Relaxed structures from a DFT study of interstitial C in GaAs (F-43m)

They can include metastable forms and reference structures, such as a clean host or a free molecule. Learned potentials proposed many of the starting structures, and made any amorphous part.

A periodic cell (As128CGa128, charge +1, net moment 1 μB), relaxed in r2SCAN:
257
Lattice="-11.3357 11.3357 11.3357 11.3357 -11.3357 11.3357 11.3357 11.3357 -11.3357" pbc="T T T"
Ga 11.343 8.654 -8.653
As 12.744 7.186 -7.186
As 9.91 9.952 -7.122
Ga 5.666 5.665 -5.664
Ga 11.337 5.733 -5.733
Ga 8.501 8.509 -5.691
Ga 8.493 14.165 -5.667
As 7.103 4.26 -4.259
As 12.739 4.296 -4.296
As 9.923 7.107 -4.273
As 7.079 9.917 -4.261
As 9.915 12.748 -4.26
As 18.408 4.246 -4.245
As 4.244 7.071 -4.242
Ga 11.34 2.862 -2.861
Ga 16.951 2.851 -2.85
Ga 14.151 5.687 -2.851
Ga 5.708 2.837 -2.836
Ga 2.833 5.649 -2.819
Ga 8.517 5.681 -2.846
Ga 5.669 8.496 -2.835
Ga 11.333 8.516 -2.843
Ga 2.818 11.332 -2.812
Ga 8.495 11.334 -2.84
Ga 5.666 14.169 -2.831
Ga 2.844 17.012 -2.834
As 7.126 1.424 -1.423
As 12.74 1.43 -1.43
As 18.345 1.427 -1.427
As 4.309 4.277 -1.423
As 9.932 4.268 -1.427
As 15.552 4.269 -1.425
As 1.418 7.071 -1.41
As 7.107 7.1 -1.423
As 12.746 7.103 -1.424
As 4.254 9.915 -1.416
As 9.917 9.927 -1.422
As 1.414 12.758 -1.401
As 7.083 12.751 -1.419
As 4.257 15.593 -1.413
As 1.431 18.438 -1.406
As 1.706 1.278 -1.278
C 1.055 0 0.001
Ga 5.738 0 0.001
Ga 11.34 0 0.001
Ga 16.946 0 0.001
Ga 21.84 0 0.001
Ga 8.531 2.846 -0.001
Ga 14.147 2.845 -0.004
Ga 19.681 2.919 -0.015
Ga -0.001 5.656 0.005
Ga 5.708 5.69 0.007
Ga 11.338 5.685 -0.002
Ga 16.946 5.709 -0.008
Ga 2.839 8.495 -0.002
Ga 8.511 8.515 0.002
Ga 5.667 11.336 0.001
Ga 11.33 11.336 0.001
Ga 2.839 14.177 0.003
Ga 8.511 14.156 -0.001
Ga 2.982 2.89 0.069
As 1.706 -1.278 1.279
As 7.125 -1.424 1.425
As 12.74 -1.43 1.431
As 18.345 -1.427 1.428
As 4.374 1.447 1.447
As 9.933 1.421 1.422
As 15.55 1.421 1.422
As 1.431 4.233 1.407
As 7.129 4.274 1.418
As 12.744 4.264 1.421
As 18.33 4.309 1.436
As 4.257 7.078 1.414
As 9.93 7.104 1.42
As 15.555 7.113 1.423
As 1.414 9.913 1.402
As 7.083 9.921 1.42
As 9.917 12.744 1.424
As 4.254 12.757 1.417
As 1.418 15.601 1.411
As 20.97 1.544 1.545
Ga 5.708 -2.837 2.837
Ga 8.531 -0.002 2.846
Ga 14.147 -0.005 2.846
Ga 0.013 2.819 2.819
Ga 11.338 2.844 2.844
Ga 16.952 2.843 2.843
Ga 2.844 5.659 2.835
Ga 8.526 5.688 2.842
Ga 14.153 5.682 2.841
Ga 0.004 8.494 2.819
Ga 5.666 8.502 2.832
Ga 11.34 8.517 2.842
Ga 2.818 11.339 2.813
Ga 8.495 11.337 2.841
Ga -0.003 14.18 2.82
Ga 5.669 14.175 2.836
Ga 2.833 17.022 2.821
Ga 11.34 -2.862 2.862
Ga 16.951 -2.851 2.852
Ga 19.681 -0.015 2.92
Ga 2.982 0.069 2.891
Ga 5.753 2.868 2.868
As 18.408 -4.246 4.247
As 1.431 1.406 4.234
As -1.423 4.233 4.233
As 4.268 4.249 4.249
As -4.251 7.085 4.25
As 1.412 7.071 4.237
As -1.405 9.916 4.232
As 4.219 9.913 4.223
As -4.229 12.759 4.236
As 1.41 12.761 4.234
As -1.413 15.609 4.23
As 4.244 15.601 4.243
As 7.103 -4.26 4.261
As 12.739 -4.296 4.297
As 4.309 -1.423 4.277
As 9.932 -1.428 4.268
As 15.552 -1.425 4.27
As 7.129 1.418 4.274
As 12.744 1.42 4.264
As 18.33 1.435 4.31
As 9.927 4.264 4.264
As 15.56 4.263 4.264
As 7.085 7.086 4.251
As 12.747 7.099 4.265
As 9.915 9.924 4.262
As 7.079 12.754 4.262
Ga -2.81 8.494 5.648
Ga -5.627 11.329 5.646
Ga 5.61 11.345 5.628
Ga 2.815 14.187 5.649
Ga 5.666 -5.665 5.666
Ga 11.337 -5.734 5.734
Ga 14.151 -2.852 5.688
Ga 2.833 -2.82 5.65
Ga 8.517 -2.847 5.682
Ga -0.001 0.004 5.657
Ga 5.708 0.007 5.691
Ga 11.338 -0.002 5.685
Ga 16.946 -0.009 5.709
Ga 2.844 2.835 5.66
Ga 8.526 2.842 5.689
Ga 14.153 2.84 5.682
Ga -5.666 5.664 5.665
Ga -0.002 5.652 5.653
Ga 5.67 5.672 5.672
Ga 11.333 5.684 5.684
Ga 2.818 8.496 5.655
Ga 8.493 8.506 5.668
Ga 0.002 11.338 5.651
Ga 11.335 11.331 5.68
Ga -2.819 14.183 5.655
Ga 8.501 14.162 5.692
As 6.994 9.901 7.027
As 9.923 -4.274 7.107
As 4.244 -4.243 7.071
As 1.418 -1.41 7.071
As 7.107 -1.423 7.1
As 12.746 -1.425 7.103
As 4.257 1.414 7.079
As 9.93 1.42 7.105
As 15.555 1.423 7.113
As -4.251 4.25 7.086
As 1.412 4.237 7.072
As 7.085 4.251 7.087
As 12.747 4.264 7.1
As -7.067 7.087 7.087
As -1.408 7.072 7.072
As 4.224 7.073 7.073
As 9.912 7.103 7.103
As -4.207 9.918 7.063
As 1.408 9.916 7.073
As 9.91 12.719 7.124
As -7.027 12.759 7.059
As -1.404 12.763 7.069
As 4.217 12.761 7.067
As 12.744 -7.187 7.187
Ga -8.354 11.267 8.446
Ga 8.345 11.351 8.417
Ga 8.501 -5.692 8.51
Ga 5.669 -2.836 8.497
Ga 11.333 -2.844 8.517
Ga 2.839 -0.002 8.495
Ga 8.511 0.002 8.516
Ga 0.004 2.819 8.495
Ga 5.666 2.832 8.502
Ga 11.34 2.841 8.517
Ga -2.81 5.648 8.495
Ga 2.818 5.654 8.496
Ga 8.493 5.667 8.506
Ga -5.583 8.468 8.469
Ga 0.002 8.492 8.493
Ga 5.617 8.493 8.494
Ga 11.349 8.517 8.518
Ga -2.804 11.337 8.491
Ga 2.811 11.34 8.491
Ga 11.342 -8.654 8.655
As 9.634 9.791 9.792
As 7.079 -4.261 9.918
As 4.254 -1.417 9.915
As 9.917 -1.423 9.928
As 1.414 1.402 9.914
As 7.083 1.419 9.921
As -1.405 4.232 9.916
As 4.219 4.223 9.913
As 9.915 4.261 9.924
As 6.994 7.027 9.901
As -4.207 7.062 9.919
As 1.408 7.072 9.916
As -6.961 9.889 9.889
As -1.403 9.914 9.915
As 4.215 9.914 9.915
As 9.909 -7.123 9.953
Ga 2.818 -2.812 11.332
Ga 8.495 -2.84 11.335
Ga 5.667 0 11.336
Ga 11.33 0 11.336
Ga 2.818 2.813 11.34
Ga 8.495 2.841 11.338
Ga -5.627 5.646 11.33
Ga 5.611 5.627 11.345
Ga 0.002 5.651 11.339
Ga 11.335 5.68 11.332
Ga -8.354 8.445 11.268
Ga -2.804 8.49 11.338
Ga 2.811 8.491 11.341
Ga 8.345 8.417 11.352
As 9.915 -4.261 12.748
As 9.917 1.423 12.745
As 9.91 7.123 12.72
As 1.413 -1.401 12.759
As 7.083 -1.419 12.751
As 4.254 1.417 12.757
As -4.229 4.236 12.76
As 1.41 4.233 12.761
As 7.079 4.261 12.755
As -7.027 7.059 12.759
As -1.404 7.068 12.764
As 4.217 7.066 12.762
Ga 8.493 -5.667 14.166
Ga 5.666 -2.832 14.17
Ga 2.839 0.003 14.177
Ga 8.511 -0.002 14.157
Ga -0.003 2.82 14.18
Ga 5.669 2.836 14.176
Ga 2.815 5.649 14.188
Ga -2.819 5.654 14.183
Ga 8.501 5.692 14.163
As 4.257 -1.414 15.594
As 1.418 1.41 15.601
As -1.413 4.229 15.61
As 4.244 4.243 15.601
Ga 2.844 -2.834 17.012
Ga 2.833 2.82 17.023
As 1.431 -1.406 18.439

A periodic cell (As128CGa128, net moment 2 μB), relaxed in r2SCAN:
257
Lattice="-11.3357 11.3357 11.3357 11.3357 -11.3357 11.3357 11.3357 11.3357 -11.3357" pbc="T T T"
Ga 11.329 8.508 -8.498
As 12.746 7.091 -7.082
As 9.877 9.895 -7.087
Ga 5.664 5.662 -5.662
Ga 11.33 5.671 -5.667
Ga 8.477 8.484 -5.662
Ga 5.661 11.326 -5.659
Ga 11.277 11.298 -5.663
Ga 8.486 14.168 -5.666
As 7.087 4.252 -4.245
As 4.251 7.076 -4.24
As 9.912 7.088 -4.245
As 7.07 9.905 -4.238
As 4.246 12.734 -4.232
As 9.891 12.746 -4.244
As 7.069 15.582 -4.246
Ga 5.672 2.838 -2.826
Ga 2.826 5.666 -2.823
Ga 8.499 5.669 -2.823
Ga 14.175 5.674 -2.845
Ga 5.662 8.487 -2.811
Ga 11.336 8.51 -2.835
Ga 2.842 11.304 -2.802
Ga 8.484 11.328 -2.826
Ga 5.661 14.161 -2.824
Ga 2.84 17.006 -2.825
As 9.971 4.259 -1.457
As 1.412 1.42 -1.407
As 7.095 1.418 -1.417
As 4.25 4.251 -1.409
As 15.586 4.254 -1.427
As 1.41 7.08 -1.403
As 7.071 7.069 -1.388
As 12.763 7.096 -1.429
As 4.239 9.87 -1.368
As 9.912 9.917 -1.415
As 1.428 12.742 -1.405
As 7.07 12.74 -1.403
As 4.25 15.584 -1.407
As 1.43 18.426 -1.405
Ga 8.587 2.821 -0.064
Ga 5.671 0.006 0.006
Ga 22.659 0.004 0.004
Ga 14.176 2.832 -0.009
Ga 19.805 2.834 -0.014
Ga 2.822 2.852 0.005
Ga 5.645 5.654 0.043
Ga 11.359 5.674 -0.009
Ga 8.5 8.497 0.005
Ga 0 11.328 0.001
Ga 5.662 11.313 0.015
Ga 2.839 14.164 0.012
Ga 8.477 14.164 0.018
Ga 0.03 17.008 0.029
Ga 5.657 17.006 0.014
Ga 2.845 8.425 0.077
As 7.203 4.251 1.333
As 1.412 -1.407 1.42
As 7.095 -1.417 1.418
As 4.246 1.427 1.427
As 9.953 1.405 1.405
As 15.586 1.413 1.413
As 21.198 1.397 1.397
As 1.308 4.224 1.358
As 12.766 4.252 1.411
As 18.405 4.256 1.412
As 9.944 7.093 1.409
As 1.41 9.905 1.423
As 7.071 9.89 1.433
As 4.251 12.742 1.426
As 9.912 12.747 1.414
As 1.432 15.583 1.436
As 7.072 15.588 1.431
As -1.415 18.422 1.419
As 4.19 6.949 1.553
Ga 5.944 2.666 2.666
Ga 5.672 -2.826 2.838
Ga 8.586 -0.064 2.822
Ga 14.176 -0.009 2.832
Ga 19.805 -0.014 2.834
Ga -0.067 2.806 2.806
Ga 11.359 2.827 2.827
Ga 16.997 2.833 2.832
Ga 8.55 5.669 2.833
Ga 14.177 5.676 2.826
Ga -0.059 8.54 2.829
Ga 5.645 8.459 2.848
Ga 11.359 8.511 2.828
Ga 2.826 11.326 2.836
Ga 8.499 11.325 2.833
Ga -0.006 14.166 2.833
Ga 5.664 14.164 2.84
Ga -2.835 17.002 2.833
Ga 2.836 17.008 2.847
Ga 2.822 0.005 2.852
Ga 2.574 5.558 2.944
As 1.308 1.358 4.224
As 5.063 4.253 4.249
As 12.766 7.091 4.25
As 9.971 9.959 4.243
As 1.411 12.747 4.248
As 7.087 -4.245 4.252
As 9.971 -1.456 4.259
As 4.25 -1.408 4.251
As 15.586 -1.427 4.254
As 7.203 1.334 4.252
As 12.766 1.411 4.252
As 18.405 1.412 4.256
As -1.437 4.251 4.251
C 3.226 4.251 4.251
As 9.954 4.251 4.251
As 15.584 4.251 4.251
As 1.308 7.144 4.278
As 7.203 7.169 4.251
As -1.459 9.943 4.253
As 4.25 9.911 4.251
As 7.087 12.747 4.25
As -1.419 15.587 4.251
As 4.253 15.587 4.251
Ga 2.575 2.944 5.558
Ga 5.664 -5.662 5.662
Ga 11.33 -5.667 5.671
Ga 2.826 -2.823 5.666
Ga 8.499 -2.823 5.669
Ga 14.175 -2.845 5.674
Ga 5.646 0.043 5.655
Ga 11.359 -0.009 5.674
Ga 8.55 2.833 5.669
Ga 14.178 2.826 5.676
Ga -0.067 5.696 5.696
Ga 11.359 5.675 5.675
Ga 16.997 5.67 5.67
Ga -2.866 8.516 5.668
Ga 2.822 8.497 5.65
Ga 8.587 8.566 5.681
Ga -0.007 11.33 5.664
Ga 5.672 11.328 5.665
Ga -2.835 14.171 5.669
Ga 2.836 14.165 5.654
Ga 5.944 5.836 5.836
As 4.191 1.553 6.949
As 12.746 -7.082 7.091
As 4.251 -4.24 7.076
As 9.912 -4.245 7.088
As 1.41 -1.403 7.079
As 7.072 -1.388 7.069
As 12.763 -1.429 7.096
As 9.945 1.409 7.093
As 12.766 4.25 7.091
As 1.308 4.278 7.144
As -7.086 7.089 7.089
As -1.473 7.105 7.105
As 4.246 7.075 7.075
As 9.953 7.097 7.097
As -4.269 9.931 7.089
As 1.412 9.909 7.082
As 7.095 9.919 7.084
As 4.248 12.745 7.073
As -7.088 12.765 7.093
As -1.415 12.751 7.083
As 1.432 15.591 7.065
As 7.072 15.585 7.071
As 7.203 4.25 7.168
Ga 2.845 0.078 8.425
Ga 11.329 -8.498 8.507
Ga 8.477 -5.662 8.484
Ga 5.662 -2.811 8.487
Ga 11.336 -2.835 8.51
Ga 8.5 0.005 8.497
Ga -0.059 2.829 8.54
Ga 5.646 2.848 8.459
Ga 11.359 2.828 8.511
Ga -2.866 5.668 8.516
Ga 2.822 5.65 8.497
Ga -5.675 8.509 8.509
Ga -0.012 8.499 8.498
Ga 5.671 8.496 8.496
Ga 11.358 8.513 8.513
Ga -8.5 11.347 8.511
Ga -2.834 11.334 8.499
Ga 2.836 11.326 8.491
Ga 8.502 11.339 8.504
Ga 0.03 14.165 8.473
Ga 5.657 14.168 8.488
Ga 8.587 5.68 8.566
As 9.877 -7.087 9.894
As 7.07 -4.238 9.905
As 4.239 -1.368 9.87
As 9.912 -1.415 9.917
As 1.41 1.423 9.905
As 7.072 1.433 9.89
As -1.459 4.253 9.943
As 4.25 4.251 9.91
As -4.269 7.089 9.931
As 1.412 7.082 9.909
As 7.095 7.084 9.919
As -7.084 9.928 9.928
As -1.416 9.919 9.919
As 4.251 9.91 9.91
As 9.919 9.919 9.919
As 1.43 12.748 9.907
As 7.067 12.749 9.907
As 9.971 4.243 9.958
Ga 5.661 -5.658 11.326
Ga 11.277 -5.663 11.298
Ga 2.842 -2.802 11.304
Ga 8.484 -2.826 11.328
Ga 0.001 0.001 11.328
Ga 5.662 0.015 11.313
Ga 2.826 2.836 11.325
Ga 8.499 2.833 11.325
Ga -0.007 5.664 11.33
Ga 5.672 5.664 11.328
Ga -8.5 8.512 11.347
Ga -2.834 8.499 11.334
Ga 2.836 8.491 11.326
Ga 8.502 8.504 11.339
Ga 0.022 11.325 11.325
Ga 5.66 11.329 11.329
As 4.245 -4.232 12.734
As 9.892 -4.243 12.746
As 1.428 -1.405 12.742
As 7.07 -1.403 12.74
As 4.251 1.426 12.742
As 9.912 1.414 12.747
As 1.411 4.248 12.746
As 7.087 4.25 12.747
As 4.248 7.073 12.745
As 1.43 9.907 12.748
As 7.067 9.907 12.749
As -7.088 7.093 12.765
As -1.415 7.083 12.751
Ga 8.486 -5.666 14.168
Ga 5.661 -2.824 14.16
Ga 2.839 0.012 14.164
Ga 8.477 0.018 14.164
Ga -0.006 2.833 14.166
Ga 5.664 2.84 14.164
Ga -2.835 5.67 14.171
Ga 2.836 5.655 14.165
Ga 0.03 8.473 14.165
Ga 5.657 8.488 14.168
As 7.069 -4.246 15.582
As 4.25 -1.407 15.584
As 1.432 1.437 15.583
As 7.072 1.431 15.588
As -1.419 4.251 15.587
As 4.253 4.251 15.587
As 1.432 7.066 15.591
As 7.072 7.071 15.585
Ga 2.84 -2.825 17.006
Ga 0.03 0.029 17.008
Ga 5.657 0.014 17.006
Ga -2.835 2.833 17.002
Ga 2.836 2.848 17.008
As 1.43 -1.405 18.426
As -1.415 1.419 18.422
